At the GGA-PBEsol level, the (010) facet of Mg2FeGa3 [Cmcm] (8.5 Å film) shows a vacuum work function of 3.9 eV. At the r²SCAN level, the (100) facet of SrCuGa2Al [I-4m2] (4.2 Å film) shows a vacuum work function of 3.3 eV. At the HSE level, the (110) facet of Ti4AgAl5 [P4/mmm] (6.0 Å film) shows a vacuum work function of 4.2 eV. At the WC level, a (110)-oriented slab of WRh (about 8 Å thick ({100} on the underlying cubic axes), with Ir for the outermost Rh) shows a vacuum work function of 5.1 eV. At the MS0 level, the (110) facet of WNi2Cu [P4/mmm] (5.6 Å film) shows a vacuum work function of 4.7 eV. At the HSE level, the (010) facet of Co2Pt4CuAl [Cm] (6.8 Å film) shows a vacuum work function of 4.6 eV. At the HSE level, the (11-20) facet of Fe3Co5 [P3m1] (4.9 Å film) shows a vacuum work function of 4.0 eV. According to GGA-PBEsol, the (11-20) facet of Zr3NbC2N2 [P-6m2] (4.8 Å film) has a vacuum work function of 3.5 eV. At the r²SCAN+SOC level, the (10-10) facet of TaMoSi [P-62m] (6.0 Å film) shows a vacuum work function of 4.6 eV. According to r²SCAN, the (010) facet of Pd2Cu3Ga8 [Cmmm] (12.3 Å film) (remark: doubtful) has a vacuum work function of 4.4 eV. According to r²SCAN, a (110) film of LaCu2SnSb (about 9 Å thick ({100} on the underlying tetragonal axes), with Zn for the outermost Cu) has a vacuum work function of 3.8 eV. According to r²SCAN, the (110) facet of Sc8FeCu2 [C2/m] (4.5 Å film) has a vacuum work function of 3.0 eV.